Calculated properties

crystal, functional, nearest Re neighbor distance at the minimum-energy binding site [Å], "perpendicular height over the clean surface's highest atom, in the most favorable site [Å]", QTAIM (Bader) charge at the minimum-energy site [e], unsigned Hirshfeld spin moment of the adatom in its ground-state adsorption site [μB], ΔE_hcp-fcc [eV]
single In atom adsorbed on Re(0001), r2SCAN+rVV10, 2.84, 2.35, 0.34, 0.00, 0.097